Simulation summary

| formula | system | method | H-Ga bond distance at the defect in the 64-site cell with one k-point [angstrom] |
|---|---|---|---|
| zinc-blende GaAs | pair made of a tellurium-on-arsenic substitution and hydrogen at an interstitial site, charge 0, C3v symmetry | HSE06 at r2SCAN's lattice | 1.619 |